Crystal; Space group; Case; Functional; Remark; Result
amorphous multicomponent oxide with In, Ga and Zn cations in a mole ratio of 4:1:1; -; "In atom (with a share of the trapped electrons; neighbours O at 2.16, 2.18, 2.19 and 2.27 Å; nearest metal In at 2.83 Å; 2.3 Å from the defect) at an O vacancy holding one H (charge -1; as H on metal; the missing O was bonded to 3 In and 1 Zn; nearest metals In at 1.9 Å, Zn at 2.2 Å, In at 2.3 Å, In at 2.5 Å and Ga at 3.2 Å)"; HSE06 ΔSCF on r2SCAN geometries; "not checked against measurements; a learned potential made the glass; it may ionize in a larger cell; metals trap two of the electrons, and in HSE06 such forms are almost never as stable as charge +1; without the cell's charged background, about 0.2 eV higher per unit of positive charge"; ΔBE(In 3d) relative to the In mean in the defect-free film -0.66 eV
amorphous In-Ga-Zn oxide (In:Ga:Zn = 1:1:4); -; "In atom (with a share of the trapped electrons; neighbours O at 2.14, 2.22, 2.23 and 2.26 Å; nearest metal Zn at 2.63 Å; 4.28 Å from the defect) at interstitial H (charge -1; as a hydroxyl; nearest metals Zn at 2.3 Å, Zn at 2.7 Å, Zn at 2.7 Å, Ga at 2.8 Å and In at 2.8 Å)"; LAK ΔSCF on r2SCAN geometries; "not checked against measurements; a learned potential made the glass; metals trap two of the electrons, and in HSE06 such forms are almost never as stable as charge +1; includes a lasting rearrangement of the glass; without the cell's charged background, about 0.2 eV higher per unit of positive charge"; ΔBE(In 3d) relative to the In mean in the defect-free film -0.33 eV
cubic InP; F4̄3m, No. 216; interstitial P (Pᵢ), charge +3, atom: In with 4 P at 2.54 to 2.83 Å, 5.2 Å from the defect; PBEsol ΔSCF on r2SCAN geometries; "such values missed their lab check, which had only other elements; one k-point can split like atoms by about 0.3 eV; less sure, as charge may have moved towards the hole"; ΔEB(In 3d) relative to the perfect crystal 0.69 eV
a-InZnO (In:Zn = 5:1); -; "In atom (with a share of the trapped electrons; neighbours O at 2.19, 2.24, 2.40 and 2.50 Å; nearest metal Zn at 2.62 Å; 1.8 Å from the defect) at an O vacancy with one H 2.8 Å away (charge -1; as H on metal; the missing O was bonded to 2 In and 1 Zn; the metals nearest to the vacant site are In at 1.8 Å, Zn at 1.9 Å, In at 2.5 Å, Zn at 2.7 Å and In at 3.6 Å)"; LAK ΔSCF on r2SCAN geometries; "not checked against measurements; a learned potential made the glass; it may ionize in a larger cell; metals trap two of the electrons, and in HSE06 such forms are almost never as stable as charge +1; without the cell's charged background, about 0.2 eV higher per unit of positive charge"; ΔBE(In 3d) relative to the In mean in the defect-free film -0.58 eV